{"formula": "Sc2NiIn", "sg": "P4/mmm", "xc": "MACE-MPA-0 (machine-learned potential)", "average volume per atom [A^3/atom]": 19.2}
{"formula": "Cd3ZnS3Se", "sg": "Cm", "xc": "DFT (PBEsol)", "calculated widest band gap in the vicinity of the Fermi level [eV]": 0.879, "calculated highest occupied to lowest unoccupied eigenvalue gap [eV]": 0.879}